DFT results

When the monoclinic BaLaCuS3 (010) surface [P21/m, monoclinic] (8.1-Å-thick slab) is calculated with AM05 (remark: doubtful: it includes the strain energy of another functional's geometry), the surface energy is 0.71 J/m2.